transition-state theory on r²SCAN+rVV10 gives the reaction N-H* + MoCl5 → N-MoCl4* + HCl at a full inhibitor layer of butylamine (bound by BuNH2 → C4H11N*; 1.7 per nm²), less one molecule per cell, on amorphous Si3N4, surface groups: 4.3 NH2/nm² + 4.3 NH/nm² (1.16 nm² periodic slab, gas held at 10 Pa) (remark: not checked against measurements; an unconfirmed saddle; its edge-sharing tetrahedra may be unusually reactive; one patch of a glass that a learned potential made; the separated products may be too high; the slab has a lower form; with estimated vibrations) a common logarithm of the net per-site reaction rate in s⁻¹ at 250 °C, competition from other reactions ignored of 4.1, a common logarithm of the net per-site reaction rate in s⁻¹ at 400 °C, competition from other reactions ignored of 4.1 and a common logarithm of the net per-site reaction rate in s⁻¹ at 550 °C, competition from other reactions ignored of 4.0.

HSE predicts that C substituting for O adjacent to Li at an interstitial site (C_O–Li_i) in monoclinic hafnium(IV) oxide (space group P21/c) (minimum-energy configuration at every charge state) (remark: the supercell may bias an open shell's anisotropy; not checked against measurements) has a CTL (+1/0) referenced to the valence band edge, cell volume changed hydrostatically by -1.5% of 2.610 eV, a CTL (+1/0) referenced to the valence band edge, cell volume changed hydrostatically by +1.5% of 2.711 eV, an ε(+1/0) − E_VBM at -2% biaxial (001) strain of 2.877 eV, an ε(+1/0) − E_VBM at +2% biaxial (001) strain of 2.472 eV, a thermodynamic transition level ε(+1/0) relative to the valence band maximum, uniaxial stress along [100] giving -1% strain of 2.748 eV and a thermodynamic transition level ε(+1/0) relative to the valence band maximum, uniaxial stress along [100] giving +1% strain of 2.553 eV.

transition-state theory on rev-vdW-DF2//r²SCAN+rVV10 gives the etch step *AlF + *F → AlF2(g) (the Al is an adatom, and takes F from the terrace) on RuAl(110) with a terrace F coverage of 4.0 nm⁻² (1.00 nm² supercell) (remark: not checked against measurements; a higher saddle may lie on the way; its electronic state is in doubt; r2SCAN+rVV10's magnetism here may be an artefact; the products lie above the transition state) a log10(k [s⁻¹]) of the activated step at 25 °C of 10.2, a log10(k [s⁻¹]) of the activated step at 250 °C of 11.4 and a log10(k [s⁻¹]) of the activated step at 600 °C of 12.0.

harmonic transition-state theory on rev-vdW-DF2 gives the reaction Al(CH3)2(Cp)* → Al(CH3)2* + (Cp)* on Al-terminated Al3Ta(110) (remark: this method missed its lab check on barriers; the barrier may be far too high, as the path may not begin at the reactant's lowest pose) a log10(kf/s⁻¹) at 200 °C of 9.6, a log10(kf/s⁻¹) at 300 °C of 10.3, a log10(kf/s⁻¹) at 400 °C of 10.8, a base-10 logarithm of the per-site reverse rate constant in s⁻¹ at 300 °C and unit coverages of 9.2 and a log10 of the reaction probability per incident gas molecule at 300 °C of 0.0.

optB88-vdW on rev-vdW-DF2 geometries predicts that an ordered monolayer of C6H6O (R-OH → RO* + H*, R = phenyl, H* on a surface anion) on clean (0001) facet of α-phase Al2O3 (molecular coverage 5.11 nm⁻², 2 per periodic cell) (remark: not checked against measurements) has an energy change per molecule on reaction of the gas with the uncoated surface (negative if energy is released) of -2.18 eV.

r²SCAN predicts that Al substituting for Si (AlSi) in cobalt monosilicide (CoSi) (space group P213) (remark: not checked against measurements) has an E_f − E_f,min for Al sites, Co-rich limit bounded by zero native defect formation energy of 0.00 eV, an E_f − E_f,min for Al sites, Si-rich limit bounded by zero native defect formation energy of 0.00 eV and a defect formation energy relative to the lowest-energy Al site, with chemical potentials halfway between their extremes of 0.00 eV.

HSE06 on r²SCAN geometries gives an In atom (bonded to 5 O; to 4 O without the defect; 3.88 Å from the defect) at interstitial H (charge -1; as a hydroxyl; nearest metals Zn at 2.3 Å, In at 2.6 Å, Zn at 2.9 Å, In at 2.9 Å and Ga at 2.9 Å) in a-InGaZnO4 (low density, 5.53 g/cc) (remark: such values missed their lab check, which had only other elements; a learned potential made the glass; metals trap two of the electrons, and in HSE06 such forms are almost never as stable as charge +1) a ¹¹⁵In NMR quadrupolar coupling parameter C_Q of -147 MHz.

HSE gives O vacancy in amorphous In–Ga–Zn–O with a cation ratio In:Ga:Zn of 4:2:3 (168-atom cell, configuration 5, Fermi energy at the conduction band edge, ½O2 reference) (remark: a learned potential made the glass; not checked against measurements) a formation plus migration energy for long-range diffusion, from the lowest-energy site, charge state +2 of 3.49 eV.

PBE0-D3(BJ) predicts that the gas-phase reaction BiH2(SiMe3) → BiH2 + SiMe3 (remark: not checked against measurements) has a reaction enthalpy for bond cleavage at 298 K of 225.9 kJ/mol and a molar reaction entropy Δ_rS_m at 298 K and 1 bar of 155 J/(mol K).

r²SCAN gives brittle cleavage on a (111) plane containing an interstitial helium layer in copper (Cu) (space group Fm-3m) (He coverage 4.52 atoms nm⁻² or 1 per 4 primitive 1×1 cells, no net cell charge, cleavage through a 2.06 Å interlayer gap) (remark: the guests' form in the crystal is probably only metastable) a rigid decohesion energy at an opening of 2.2 Å of 1.260 J m⁻² and an unrelaxed W_sep at large separation of 1.446 J m⁻².

r²SCAN-D4//ωB97X-D3(BJ) gives the gas-phase dissociative ionization e⁻ + Zr(NH2)2(NMe2)2 → Zr(NH2)2(NMe2)⁺ + NMe2 + 2 e⁻ (remark: not checked against measurements) a thermodynamic threshold (T = 0 K) of 8.99 eV.

r²SCAN+rVV10 gives a wurtzite Al0.75Sc0.25N(0001) capacitor with B-terminated ZrB2(0001) electrodes under short-circuit boundary conditions (8 cation planes thick, ordered alloy with zigzag chains of the rarer cation, AlB2-type ZrB2 strained to fit the film, abrupt single-domain model, planes counted from the interface that the polarization points away from) (remark: not checked against measurements) an average Bader charge of the cations in cation plane 1 of 2.26 e, an average Bader charge of the cations in cation plane 2 of 2.27 e, an average Bader charge of the cations in cation plane 3 of 2.26 e, an average Bader charge of the cations in cation plane 4 of 2.26 e, an average Bader charge of the cations in cation plane 5 of 2.26 e and an average Bader charge of the cations in cation plane 6 of 2.26 e.

ωB97X-D3(BJ) predicts that gaseous BrF2⁻ (singlet, anion of: bromine difluoride) has a Br–F distance (center to ligand) of 1.960 Å and a F–Br–F interatomic angle of 180 °.

ωB97X-D3(BJ) gives the gas-phase abstraction Ru(dmbd)(CO)3 + NH2 → Ru(CH3C(CH2)C(CH2)CH2)(CO)3 + NH3 (dmbd: 2,3-dimethylbutadiene) a Hirshfeld partial charge on the Ru atom of the first product of 0.29 e, a length of the new nitrogen–hydrogen bond in the second reaction product of 1.01 Å, a MBO(N–H) for the new bond in the second product of 1.00 and a N Hirshfeld charge (product 2) of -0.33 e.

RPBE//rev-vdW-DF2 gives the reaction Al(CH3CH(CH2)CH3)3Cl* + Ti(CH3)Cl2* → Al(CH3CH(CH2)CH3)2Cl* + Ti(CH3CH(CH2)CH3)(CH3)Cl2* on Al-terminated γ-TiAl(110) (remark: this method puts whole depositions too far uphill; may include the slab's own magnetism) a ΔrE for separately adsorbed species of -0.19 eV.

RPBE//rev-vdW-DF2 gives the WO2Br2 adsorbate on W(110) (remark: the same calculation in rev-vdW-DF2 missed its lab check on binding energies; a bond is so stretched that an adsorbate may be little more than its pieces) a harmonic Gibbs free energy of adsorption at 10 Pa and 200 °C of -1.51 eV, a harmonic Gibbs free energy of adsorption at 10 Pa and 300 °C of -1.22 eV and a harmonic Gibbs free energy of adsorption at 10 Pa and 400 °C of -0.93 eV.